Calculated properties

formula; case; functional; remark; result
gas-phase abstraction Si(CH3)3(N(CH3)2) + H → Si(CH3)3(N(CH2)(CH3)) + H2; -; transition-state theory with Eckart tunneling on r²SCAN-D4//ωB97X-D3(BJ); -; "base-10 logarithm of the limiting high-pressure rate constant k∞ in cm³ molecule⁻¹ s⁻¹ at 100 °C -8.8; base-10 logarithm of the limiting high-pressure rate constant k∞ in cm³ molecule⁻¹ s⁻¹ at 200 °C -9.0; base-10 logarithm of the limiting high-pressure rate constant k∞ in cm³ molecule⁻¹ s⁻¹ at 300 °C -9.1; base-10 logarithm of the limiting high-pressure rate constant k∞ in cm³ molecule⁻¹ s⁻¹ at 400 °C -9.2"
reaction Al(dmap)Cl* → Al(dmap)* + Cl* on Al-terminated θ-CuAl2(001); dmap: 1-dimethylamino-2-propoxide; harmonic transition-state theory on r²SCAN+rVV10//rev-vdW-DF2; "the same calculation in rev-vdW-DF2 missed its lab check on barriers; the surface itself rearranges; an earlier saddle may be higher"; "base-10 logarithm of the forward reaction rate constant in s⁻¹ at 200 °C 6.2; base-10 logarithm of the forward reaction rate constant in s⁻¹ at 300 °C 7.3; base-10 logarithm of the forward reaction rate constant in s⁻¹ at 400 °C 8.0; log₁₀(k_−1/s⁻¹), reverse step, per site with θ = 1 for each reacting adsorbate, T = 300 °C 10.5"
Mo (isolated adatom) on HfO2 (monoclinic, bare (-111) face); unreacted adsorbed state; r²SCAN+rVV10; "this method missed its lab check; rests on an intact structure that is metastable against reacting with the surface"; adatom binding energy Eb, free-atom reference (positive = bound) 1.18 eV
gas-phase dissociative electron attachment e⁻ + SiCl3(OMe) → SiCl3⁻ + OCH3; -; CCSD(T)//ωB97X-D3(BJ); not checked against measurements; 0 K thermochemical threshold energy 2.21 eV
gaseous SiCl2(OMe); name: dichloro(methoxo)silicon; r²SCAN-D4//ωB97X-D3(BJ); not checked against measurements; "vertical ionization energy 8.63 eV; adiabatic ionisation energy 7.37 eV; vertical electron affinity 1.20 eV; electron affinity E(optimized neutral) − E(optimized anion) 2.33 eV; VDE of the anion 3.24 eV"
complex formation step C7H6N2 + [In(H2O)6]³⁺ ⇌ [In(C7H6N2)(H2O)5]³⁺ + H2O in aqueous medium; ligand, in any protonation state: benzimidazole; ωB97M-V/SMD//B3LYP-D4 with no outer waters; "this method missed its lab check; the method's mean absolute error on like measurements is 8.1 log units"; "log10 of the stability constant at 25 °C 5.0; standard free energy of reaction (ΔG°_r, 25 °C) -28.5 kJ/mol"
bare Cu(111) slab; "MoO2Cl2 adsorbed on a full inhibitor layer of acetic acid (bound by AcOH → C2H3O2* + ½ H2; 6.7 per nm²), slab cell with a surface area of 1.48 nm²"; optB88-vdW//r²SCAN+rVV10; not checked against measurements; molecular E_ads, negative for exothermic adsorption -0.57 eV
transition state of the gas-phase ligand metathesis of Rh(CH2CHCH2)3 with Al(CH3)3 yielding Rh(CH2CHCH2)2(CH3) and Al(CH2CHCH2)(CH3)2; on the singlet potential energy surface; ωB97X-D3(BJ); -; "bond-forming Al···C distance 2.29 angstrom; MBO(Al···C) for the bond being formed 0.37"
gas-phase ion-pair formation e⁻ + MoO2EtCl → MoO2Cl⁻ + C2H5⁺ + e⁻; -; PBE0-D3(BJ)//ωB97X-D3(BJ); "not checked against measurements; a ground state's spin is unsure"; 0 K thermochemical threshold energy 8.50 eV
interstitial H in amorphous In-Ga-Sn oxide (In:Ga:Sn = 4:1:1); 155-atom sample no. 1; DD-PBE0 + transition-state theory with r²SCAN prefactors; "a learned potential made the glass; the activation energy is too high, to judge by measurements"; "effective activation energy of defect diffusion, charge state +1, 100 to 400 °C 1.31 eV; log₁₀(D₀ / cm² s⁻¹) for charge state +1, 100–400 °C -1.9"
gaseous CCl2⁻; doublet, anion of: dichloromethylene; ωB97X-D3(BJ); -; "Hirshfeld atomic charge of C -0.39 e; Hirshfeld (stockholder) charge of each Cl atom -0.31 e; C Hirshfeld spin population 0.79; spin population (Hirshfeld) of each chlorine atom 0.11"
amorphous InGaZnO4; "O atom (neighbours Zn at 1.96 Å (which has 4 O), Ga at 2.03 Å (5 O), In at 2.13 Å (5 O), In at 2.29 Å (6 O); 2.71 Å from the defect) at an O vacancy (charge +2; the missing O was bonded to 1 In, 1 Ga and 2 Zn; nearest metals Zn at 2.2 Å, Zn at 2.4 Å, In at 2.4 Å, Ga at 3.0 Å and In at 3.6 Å), 1 eV broadening, energy scale calibrated to ZnO's measured peak"; r²SCAN with a full core hole; "not checked against measurements; a learned potential made the glass; includes a lasting rearrangement of the glass"; "absolute height of the 1st of 3 peaks in the oxygen K-edge absorption spectrum 1.14 Mb; O K-edge absorption cross section at the 2nd of 3 peaks 0.54 Mb; O K-edge NEXAFS cross section at the 3rd of 3 maxima 0.60 Mb"